First-principles data

1. SiHI2 adsorbed at Ni/Si-terminated NiSi(111) with 0.6 nm⁻² of pre-adsorbed iPr-dad, 1.54 nm² cell, iPr-dad: 1,4-diisopropyl-1,4-diazabutadiene: RPBE//rev-vdW-DF2 (remark: the same calculation in rev-vdW-DF2 missed its lab check on clean surfaces) formation energy E_f with respect to gaseous HI, SiH4 and H2 -1.72 eV
2. Ru(C2H5)F4 adsorbed on Al/Ru-terminated RuAl(110): r2SCAN+rVV10//rev-vdW-DF2 (remark: the same calculation in rev-vdW-DF2 missed its lab check; some starts fell apart, so it may be short-lived; the slab's lower magnetic state isn't used) formation energy (reference phases: Ru(s), CH4(g), HF(g), H2(g)) -0.35 eV
3. interstitial O near the a-Al2O3/a-InGaZn4O7 interface, 4.4 Å into the amorphous Al2O3 from interface 1, bonded to 3 Al at charge +2, bonded to 4 Al at charge -2, Fermi level at the VBM of amorphous InGaZn4O7, against O2 molecules: r2SCAN (remark: one site in one model; the defect moves or rebonds away from this site; not checked against measurements) defect formation energy in charge state 0 0.75 eV
4. SiH3SiH2 adsorbed on Si-terminated Mo3Si(110) precovered with 5.9 I per nm², 1.35 nm² cell: RPBE//rev-vdW-DF2 (remark: the same calculation in rev-vdW-DF2 missed its lab check on clean surfaces) energy of formation from SiH4(g) and H2(g) 1.04 eV
5. C2H5 adsorbed on the Rh(100) surface: rev-vdW-DF2 (remark: this method missed its lab check) energy of formation from CH4(g) and H2(g) 0.83 eV
6. C_Si near the interface of 4H-SiC(11-20) capped with nitrided SiO2, 6.8 Å into the 4H-SiC from interface 1, at a site bonded to 4 C, Fermi level at the VBM of 4H-SiC, against graphite and Si: r2SCAN (remark: one site in one model; not checked against measurements) defect formation energy in charge state 0 3.81 eV
7. interstitial H near the interfaces of the HfO2/SiO2/Si(110) structure, 3.4 Å into the Si from interface 1, the upper (110) face of Si against SiO2, bonded to 2 Si at charge +1, bonded to 1 Si at charge -1, Fermi level at the VBM of Si, against H2 molecules: r2SCAN (remark: one site in one model; not checked against measurements) defect formation energy in charge state +1 0.95 eV, defect formation energy in charge state 0 1.52 eV
8. atomic H adsorbed on Si-terminated tetragonal WSi2(112) precovered with 9.6 CO per nm², 1.24 nm² cell: rev-vdW-DF2 (remark: this method missed its lab check on clean surfaces; the surface itself rearranges; the layer rearranges into a lower form than its reference; the search may have missed a lower arrangement of the layer; may include a further rebuilding of the surface; the layer is metastable) formation energy E_f with respect to gaseous H2 1.75 eV, change in adsorption energy relative to the clean surface (positive = weaker binding) 2.32 eV
9. SiHI2 adsorbed on the (010) surface of ScSi with mixed Sc/Si termination (lattice parameters c < a < b): rev-vdW-DF2 (remark: this method missed its lab check; some starts fell apart, so it may be short-lived) formation energy E_f with respect to gaseous HI, SiH4 and H2 -3.90 eV
10. W_Ga near the a-Al2O3/a-InGa3Zn2O8 interface, 0.6 Å into the amorphous InGa3Zn2O8 from interface 1, at a site bonded to 4 O, Fermi level at the VBM of amorphous InGa3Zn2O8, against bcc W and α-Ga: HSE06 (remark: one site in one model; includes a wider rearrangement of the stack; not converged with the cell's size; a hybrid's energy for a metal is a doubtful reference; not checked against measurements) defect formation energy in charge state +2 -4.99 eV
11. cyclo[CH2CHCHCHCHCH] adsorbed on Ru(10-15) precovered with 11.8 O per nm², simulation cell of 1.35 nm² in the surface plane: r2SCAN+rVV10//rev-vdW-DF2 (remark: the same calculation in rev-vdW-DF2 missed its lab check on clean surfaces; an adsorbed state may be short-lived; the search may have missed a lower arrangement of the layer) energy of formation from CH4(g) and H2(g) 6.66 eV, change in adsorption energy relative to the clean surface (positive = weaker binding) 2.44 eV
12. SiCH3 adsorbed on Ni-terminated δ-Ni2Si(100) (axes b < a < c) precovered with 13.4 Si per nm², 1.05 nm² cell: r2SCAN+rVV10//rev-vdW-DF2 (remark: the same calculation in rev-vdW-DF2 missed its lab check on clean surfaces) formation energy E_f with respect to gaseous CH4, SiH4 and H2 -0.26 eV, change in adsorption energy relative to the clean surface (positive = weaker binding) 0.63 eV
13. a Ge vacancy near the interface of SiO2 on Si0.5Ge0.5(001) strained to Si, 3.3 Å into the Si0.5Ge0.5 from interface 2, at a site bonded to 2 Ge + 2 Si, Fermi level at the VBM of Si0.5Ge0.5, against Ge: r2SCAN (remark: one site in one model; a nearby site is lower; a lower state of another sort isn't counted; not converged with the cell's size; not checked against measurements) defect formation energy in charge state -1 3.33 eV
14. SiH2I adsorbed on Si-terminated C54-TiSi2(111) precovered with 3.7 N(CH3)2 per nm², 1.36 nm² cell: optB88-vdW//rev-vdW-DF2 (remark: the same calculation in rev-vdW-DF2 missed its lab check on clean surfaces) formation energy E_f with respect to gaseous SiH4, HI and H2 -1.08 eV, change in adsorption energy relative to the clean surface (positive = weaker binding) 0.37 eV
15. CH3CH2C on Al-terminated D0₂₃-ZrAl3(110): RPBE//rev-vdW-DF2 (remark: the same calculation in rev-vdW-DF2 missed its lab check) energy of formation from CH4(g) and H2(g) 3.35 eV
16. N_O near the a-HfO2/a-InGa3Zn2O8 interface, 1.9 Å into the amorphous HfO2 from interface 1, at a site bonded to 3 Hf + 1 Zn, Fermi level at the VBM of amorphous InGa3Zn2O8, against N2 molecules and O2 molecules: HISS (remark: one site in one model; not checked against measurements) defect formation energy in charge state 0 5.58 eV, defect formation energy in charge state -1 8.30 eV
17. atomic H on I-precovered Mo(110) (5.3 I/nm²), simulation cell of 1.12 nm² in the surface plane: optB88-vdW//rev-vdW-DF2 (remark: the same calculation in rev-vdW-DF2 missed its lab check on clean surfaces) formation energy E_f with respect to gaseous H2 -0.57 eV, change in adsorption energy relative to the clean surface (positive = weaker binding) 0.10 eV
18. O interstitial near the HfO2–Si(001) interface, 6.5 Å into the amorphous HfO2 from interface 1, the upper (001) face of Si against HfO2, bonded to 3 Hf + 1 O at charge 0, bonded to 3 Hf at charge -2, Fermi level at the VBM of Si, against O2 molecules: HSE06 (remark: one site in one model; includes a wider rearrangement of the stack; its depth differs with its charge; not checked against measurements) defect formation energy in charge state -2 -0.73 eV
19. OH on O-precovered (10.3 O/nm²) Ru/Si-terminated CsCl-type RuSi(110), simulation cell of 0.97 nm² in the surface plane: r2SCAN+rVV10//rev-vdW-DF2 (remark: the same calculation in rev-vdW-DF2 missed its lab check on clean surfaces; the surface itself rearranges; the layer rearranges into a lower form than its reference; may include a further rebuilding of the surface) energy of formation from H2O(g) and H2(g) -1.01 eV, change in adsorption energy relative to the clean surface (positive = weaker binding) -0.60 eV
20. Pd2Si (P-62m, #189), neutral v_Pd: PBEsol on r2SCAN geometries (remark: not checked against measurements) E_f (bulk Pd reference) 1.71 eV
21. SiI2N(CH3)2 adsorbed on the (110) facet of tetragonal-phase MoSi2 terminated by molybdenum and silicon: rev-vdW-DF2 (remark: this method missed its lab check; an adsorbate has partly split; some starts fell apart, so it may be short-lived) formation energy, gas references CH4, NH3, SiH4, HI and H2 -2.83 eV
22. O interstitial in 1:3:6 (In:Ga:Zn) amorphous In-Ga-Zn oxide, site hosting a peroxo group at defect charge 0, each O bound to two Zn (1.96, 1.98 Å for one and 2.01, 2.07 Å for the other), Fermi level at the bottom of the conduction band, with respect to 1/2 O2: HSE06 (remark: a learned potential made the glass; not checked against measurements, and a related check on crystals missed; a single hole may be bound too weakly; one site in one model) formation energy in charge state -1 0.06 eV
23. SiH2I adsorbed on Co/Si-terminated CoSi(100) precovered with 0.6 iPr-dad per nm², 1.56 nm² cell, iPr-dad: 1,4-diisopropyl-1,4-diazabutadiene: rev-vdW-DF2 (remark: this method missed its lab check on clean surfaces) formation energy E_f with respect to gaseous SiH4, HI and H2 -2.88 eV
24. TaBr adsorbed on Al-terminated Al3Ta(110) precovered with 6.5 Al per nm², 1.4 nm² cell: RPBE//rev-vdW-DF2 (remark: the same calculation in rev-vdW-DF2 missed its lab check on clean surfaces) formation energy (reference species: Ta(s), HBr(g), H2(g)) -0.60 eV, change in adsorption energy relative to the clean surface (positive = weaker binding) -0.36 eV
25. single hydrogen atom at an oxygen vacancy site in amorphous In-Ga-Sn oxide, cation ratio In:Ga:Sn = 1:1:1, averaged over sites, Fermi level at EC, chemical potentials from ½O2 and ½H2: r2SCAN (remark: a learned potential made the glass; not checked against measurements) formation energy in charge state +1 3.26 eV
26. missing As atom near the interface of an Al2O3 film on In0.5Ga0.5As(110), 3.1 Å into the In0.5Ga0.5As from interface 1, the upper (110) face of In0.5Ga0.5As against Al2O3, at a site bonded to 2 Ga + 2 In, Fermi level at the VBM of In0.5Ga0.5As, against grey As: HISS (remark: one site in one model; includes a wider rearrangement of the stack; not checked against measurements) defect formation energy in charge state 0 2.36 eV
27. Ni(CH3N(CH2)CH2CH2N(CH3)CH3)(ads) on Ni2Al3(10-11) with outermost Al layer: RPBE//rev-vdW-DF2 (remark: the same calculation in rev-vdW-DF2 missed its lab check) formation energy (reference phases: Ni(s), CH4(g), NH3(g), H2(g)) 6.61 eV
28. atomic Cu adsorbed on Al-terminated θ-CuAl2(001) precovered with 5.5 Cu per nm², simulation cell of 1.46 nm² in the surface plane: rev-vdW-DF2 (remark: this method missed its lab check on clean surfaces; the surface itself rearranges; an adsorbed state may be short-lived; the layer has a lower arrangement that the search missed) formation energy relative to Cu(s) -0.28 eV, change in adsorption energy relative to the clean surface (positive = weaker binding) -0.67 eV
29. O interstitial in 2:1:2 (In:Ga:Zn) amorphous In-Ga-Zn oxide, at a site where it rests at charge 0 as a peroxide ion, with O bonded to Ga at 1.97 Å, In at 2.24 Å, and O bonded to Zn at 1.98 Å, Zn at 2.00 Å, Zn at 2.43 Å, Fermi level at the conduction band minimum, against ½O2: HSE06 (remark: a learned potential made the glass; not checked against measurements, and a related check on crystals missed; one site in one model; a lower form exists) formation energy in charge state -2 -0.84 eV
30. interstitial H near the a-ZrO2/a-Al2O3 interface, site in a-Al2O3 at 4.7 Å from interface no. 2, bound to 1 O in the +1 state and to 2 Al in the -1 state, Fermi energy at the a-ZrO2 valence band edge, vs. H2 molecules: r2SCAN (remark: one site in one model; its depth differs with its charge; not checked against measurements) defect formation energy in charge state +1 -2.21 eV
31. N_O near the a-HfO2/a-InGaZn4O7 interface, 1.9 Å into the amorphous InGaZn4O7 from interface 2, at a site bonded to 1 Ga + 1 In + 2 Zn, Fermi level at the VBM of amorphous InGaZn4O7, against N2 molecules and O2 molecules: HSE06 (remark: one site in one model; includes a wider rearrangement of the stack; not converged with the cell's size; not checked against measurements) defect formation energy in charge state +3 -1.29 eV, defect formation energy in charge state +2 1.87 eV, defect formation energy in charge state +1 3.31 eV, defect formation energy in charge state 0 4.33 eV, defect formation energy in charge state -1 5.76 eV
32. CH3O adsorbed on O-precovered Ir(111) with 9.7 O atoms per nm², simulation cell of 1.03 nm² in the surface plane: optB88-vdW//rev-vdW-DF2 (remark: the same calculation in rev-vdW-DF2 missed its lab check on clean surfaces; the layer rearranges into a higher form than its reference, and a lower one may exist; the search may have missed a lower arrangement of the layer) formation energy E_f with respect to gaseous CH4, H2O and H2 1.54 eV, change in adsorption energy relative to the clean surface (positive = weaker binding) 0.48 eV